Simulation summary

[r2SCAN+rVV10] InAlS3 (Cmc21): electron effective mass m* = 0.41 m0
[r2SCAN] Li2PdP (F-43m): heat of formation = -0.7 eV/atom
[HSE06] LiV2O5F (Cm): computed direct gap E_g^dir = 3.68 eV
[HSE06] LiMgInTeO6 (R3): heat of formation = -1.7 eV/atom
[r2SCAN, of the electrons alone, at long wavelengths] LiAlF4 (C2/c): refractive index = 1.354, Δn = 0.014
[r2SCAN, of the electrons alone, at long wavelengths] enstatite (MgSiO3): refractive index = 1.654, Δn = 0.008; vs lab value: refractive index = 1.659 (enstatite, at 589 nm, mean index), size of the birefringence = 0.01 (enstatite, at 589 nm)
[r2SCAN+rVV10] glaserite K1.5Na0.5SO4: heat of formation = -2.1 eV/atom
[HSE06] TlSbS2 (P21/m): heat of formation = -0.3 eV/atom
[r2SCANh] Li2TcCl6 (P-31m): magnetic moment per atom = 0.0 Bohr magnetons per atom
[HSE06] Ba2ZnF6 (I4/mmm): average volume per atom = 15 Å³ per atom
[r2SCAN] Li2PbGeS4 (I-42m): magnetic moment per atom = 0.0 Bohr magnetons per atom
[r2SCAN] Li7PbSi2 (R3m): magnetic moment per atom = 0.0 Bohr magnetons per atom
[r2SCAN] Hg7Sb2OF14 (P1), spin-restricted: ρ_calc = 6.47 g cm⁻³, cohesive energy per atom = 2.74 eV/atom
[r2SCAN] LiIr2Zn (Fm-3m): average volume per atom = 13 Å³ per atom
[r2SCAN+rVV10] NbOI2 (C2): heat of formation = -1.5 eV/atom
[r2SCAN] NaAs3Te2 (P-3m1): ρ_calc = 5.47 g cm⁻³, E_hull (compound itself excluded from the hull) = 164 meV atom⁻¹, cohesive energy per atom = 2.51 eV/atom
[r2SCAN+rVV10] KNiC2 (P4/mmm): average volume per atom = 22 Å³ per atom
[r2SCAN+rVV10] GaZrS3 (P3m1): heat of formation = -1.4 eV/atom
[PBEsol, from the optical spectrum] MgPd4In3 (Im-3m), wavelength: 633, thickness: 10: Drude plasma frequency = 7.48 eV
[r2SCAN] NaCaCu2Sb2 (P-3m1): phonon-limited resistivity at 300 K along the most conductive direction (r2SCAN) = 9.35 μΩ cm, resistivity anisotropy ρ_max/ρ_min (r2SCAN) = 162.11, r2SCAN electron-phonon resistivity at 77 K in the Ziman approximation = 2.43 μΩ cm, phonon-limited (1/ρ)(dρ/dT) at T = 300 K from r2SCAN = 0.357 % per K, electron transport lifetime τ_tr at 300 K (Drude model, r2SCAN) = 23.9 fs, intraband plasma energy at the r2SCAN level = 3.83 eV
[rev-vdW-DF2] AgSn5Sb3P (R3m): average volume per atom = 27 Å³ per atom
[r2SCAN+rVV10] RbTl2F3 (I4/mmm): E_hull (compound itself excluded from the hull) = 41 meV atom⁻¹
[Boltzmann equation in r2SCAN] Sr2Zn2As3 (C2/m): r2SCAN BTE coherent share of κ_lat at 300 K = 10 %, lattice thermal conductivity (κ_xx + κ_yy + κ_zz)/3 at 300 K (r2SCAN, BTE) = 2.18 W/mK, ratio of maximum to minimum directional lattice thermal conductivity at 300 K from the Boltzmann transport equation with the r2SCAN functional = 1.65, lattice contribution to the thermal conductivity along the least conducting axis at 300 K, calculated by solving the BTE with the r²SCAN functional = 1.73 W/mK, r2SCAN Boltzmann-equation mean phonon linewidth relative to frequency at 300 K = 2.2 %, κ_L (r2SCAN, T = 300 K, grain size 50 nm) = 1.4 W/mK
[r2SCAN] Li2CaP2 (I4/mmm): average volume per atom = 17 Å³ per atom